{"compound": "4H-SiC", "space_group": "P6_3mc, hexagonal", "system": "C on the Si site paired with C on the Si site, polytype 4H, defect charge +1, local symmetry C1", "method": "PBEsol at r2SCAN's lattice", "mean distance from C to 3 C neighbours (for the defect's C with the shorter distance to its nearest C) [Å]": 1.532, "bond length C-C (the 4th shortest at the defect) [Å]": 1.563}